Crystal & Symmetry & Method & Result \\
\hline
Ti4CoGa3 & Pmm2 & r²SCAN & nearest neighbours (Ti–Co) 2.32 Å; nearest neighbours (Ga–Ga) 2.55 Å; nearest neighbours (Co–Ga) 2.56 Å; nearest neighbours (Ti–Ga) 2.62 Å \\
Rb3La2SmTe6 & C2/m & r²SCAN+rVV10 & formation energy -1.7 eV per atom \\
CaNi4P3 & P4/mmm & r²SCAN & absorption of a small sphere in water (400 to 700 nm) 20 μm²/μm³; absorption of a small sphere in water (700 to 1350 nm) 8.8 μm²/μm³ \\
SnAs2Po4 & R-3m & r²SCAN+rVV10 & colour CIELAB (L*) 95; colour CIELAB (a*) 0.00; colour CIELAB (b*) 0.00; colour CIELAB (C*) 0.00 \\